When orthorhombic Hf3WCo2Ge3 [Amm2] is calculated with PBEsol, the mean atomic volume is 15.4 Å3/atom.
We ran HSE06 on trigonal In4NAsP2 [P3m1] and found that its calculated bandgap is 0.00 eV.
When rhombohedral Ta3Nb5 [R32] is calculated with PBEsol, the mean atomic volume is 18.0 Å3/atom.
When hexagonal TiCr2AlC2 [P6_3/mmc] (+1.12% [11-20]/[0001] shear strain) is calculated with PBEsol+DMFT, the largest long-lived d-shell local moment in the paramagnetic state is 0.542 Bohr magnetons, the max. d-shell μ_inst is 1.983 Bohr magnetons and the quasiparticle mass enhancement is 1.523.
We ran GFN1-xTB (tight binding) on rhombohedral Pt2Se3 [R-3m] (-2% (0001) biaxial strain) and found that its DOS within ~0.2 eV of EF is 0.300 states/eV per atom.
When tetragonal Np2Te5 [P4_2/nmc] (+0.5% uniaxial deformation along [110]) is calculated with PBEsol, the mean atomic volume is 27.6 Å3/atom.
We ran PBEsol on hexagonal Zr4GeC2Se [P-6m2] and found that its lowest zone-center optical phonon frequency (negative if imaginary) is 90.35 cm-1.
We ran mTASK on tetragonal Y2SiCrO8 [I-4] (P = 6 GPa) and found that its E_onset (α = 10 μm⁻¹) is 2.320 eV, its reflectivity at 589 nm is 16.96 %, its index of refraction at 589 nm is 2.364, its absorption index k at 589 nm is 0.266, its index of refraction at 193 nm is 1.929 and its absorption index k at 193 nm is 0.553.